Computed values

Formula; Symmetry; Case; experiment; Method; Result
NiSe2; P2/m; -; NiSe2 (Pa-3): density 6.7948 g/cm³ (300 K); r2SCAN+rVV10; "calculated density 6.69 g/cc; energy relative to the most stable decomposition products 28 meV/atom; cohesive energy per atom 3.76 eV per atom; density of states at the Fermi level 0.42 per eV per atom"
SnS with 10^19.63 sodium dopant atoms per cubic centimetre, synthesized at 450 °C with the anion share set to 1; -; -; -; VASP (PBEsol with hybrid band edges); "log10 of the free hole concentration p in cm⁻³ 19.64; log10 of the compensating charge concentration in cm⁻³ 13.42; supersaturation of the dopant -0.171 eV"
CsCl-type PtSc; -; (111)-oriented surface; -; DFT (PBE); E_surf 1.33 J/m^2
Ta2CSe2; P-3m1; -; -; r2SCAN+rVV10; enthalpy of formation -0.92 eV per atom
TbNi2Si2; I4/mmm; (103) surface, no spin; -; r2SCAN meta-GGA; E_surf 1.59 J/m^2
CuLiO4Sr2; I4/mmm, No. 139; (112)-oriented surface; -; r2SCAN meta-GGA; E_surf 0.94 J/m^2
FLaPo; P63/mmc, No. 194; -; -; HSE06 hybrid DFT; theoretical band gap 1.27 eV
AlGeSe; P-3m1, No. 164; -; -; r2SCAN+D4; volume per atom 24.3 Å3/atom